Computed values

With CCSD(T)//PBE0-D3(BJ), we obtain for the gas-phase reaction GeH2(py) → GeH2 + pyridine (py: pyridine) (remark: not checked against measurements) a bond dissociation enthalpy, ΔH_298 of 104.4 kJ/mol.

Calculations on the gas-phase reaction SbF → Sb + F with ωB97M-V//PBE0-D3(BJ) yield a bond dissociation enthalpy, ΔH_298 of 405.8 kJ/mol, a ΔG_rxn at 298 K and 1 bar of 376 kJ/mol, a ΔG_rxn at 500 K and 1 bar of 356 kJ/mol and a ΔG_rxn at 700 K and 1 bar of 336 kJ/mol.

With r2SCAN-D4//PBE0-D3(BJ), we obtain for the gas-phase reaction ReCl5 → ReCl4 + Cl (remark: a ground state's spin is unsure) a bond dissociation enthalpy, ΔH_298 of 281.8 kJ/mol.

With r2SCAN-D4//PBE0-D3(BJ), we obtain for the gas-phase reaction HfCl3(OEt) → HfCl3 + OEt (remark: not checked against measurements) a bond dissociation enthalpy, ΔH_298 of 492.8 kJ/mol.

With ωB97M(2)//PBE0-D3(BJ), we obtain for the gas-phase reaction Ga(NH2)2(NMe2) → Ga(NH2)(NMe2) + NH2 (remark: not checked against measurements) a bond dissociation enthalpy, ΔH_298 of 378.1 kJ/mol.

Calculations on the gas-phase reaction La(SMe)3 → La(SMe)2 + SMe with r2SCAN-D4//PBE0-D3(BJ) (remark: not checked against measurements) yield a bond dissociation enthalpy, ΔH_298 of 367.7 kJ/mol.

Calculations on the gas-phase reaction SnH2(PH3) → SnH2 + PH3 with PBE0-D3(BJ) (remark: not checked against measurements) yield a bond dissociation enthalpy, ΔH_298 of 73.6 kJ/mol and a molar reaction entropy Δ_rS_m at 298 K and 1 bar of 124 J/(mol K).

Calculations on the gas-phase reaction SiF(OMe)3 → Si(OMe)3 + F with ωB97M-V//PBE0-D3(BJ) yield a bond dissociation enthalpy, ΔH_298 of 689.5 kJ/mol, a ΔG_rxn at 298 K and 1 bar of 645 kJ/mol, a ΔG_rxn at 500 K and 1 bar of 615 kJ/mol and a ΔG_rxn at 700 K and 1 bar of 584 kJ/mol.

Calculations on the gas-phase reaction BiMe2(nPr) → BiMe2 + nPr with ωB97M(2)//PBE0-D3(BJ) (remark: not checked against measurements) yield a bond dissociation enthalpy, ΔH_298 of 209.0 kJ/mol.

Calculations on the gas-phase reaction AlF3(PH3) → AlF3 + PH3 with PBE0-D3(BJ) (remark: this method missed its lab check) yield a bond dissociation enthalpy, ΔH_298 of 88.3 kJ/mol and a molar reaction entropy Δ_rS_m at 298 K and 1 bar of 131 J/(mol K).

Calculations on the gas-phase reaction Te(CF3)Cl → TeCl + CF3 with ωB97M(2)//PBE0-D3(BJ) (remark: spin-orbit coupling is treated only roughly) yield a bond dissociation enthalpy, ΔH_298 of 204.8 kJ/mol.

With CCSD(T)//PBE0-D3(BJ), we obtain for the gas-phase reaction TeCl(NHMe) → TeCl + NHMe (remark: not checked against measurements; spin-orbit coupling is treated only roughly) a bond dissociation enthalpy, ΔH_298 of 217.0 kJ/mol.

Calculations on the gas-phase reaction TiF(NMe2)3 → Ti(NMe2)3 + F with ωB97M(2)//PBE0-D3(BJ) yield a bond dissociation enthalpy, ΔH_298 of 620.7 kJ/mol.

Calculations on the gas-phase reaction ZrFCl3 → ZrFCl2 + Cl with CCSD(T)//PBE0-D3(BJ) (remark: not checked against measurements) yield a bond dissociation enthalpy, ΔH_298 of 474.7 kJ/mol.

With ωB97M-V//PBE0-D3(BJ) in PySCF, we obtain for the gas-phase reaction In(NMe2)2(OH) → In(NMe2)2 + OH (remark: not checked against measurements) a bond dissociation enthalpy, ΔH_298 of 360.4 kJ/mol.

Calculations on the gas-phase reaction PbCl → Pb + Cl with ωB97M(2)//PBE0-D3(BJ) (remark: spin-orbit coupling is treated only roughly) yield a bond dissociation enthalpy, ΔH_298 of 304.8 kJ/mol.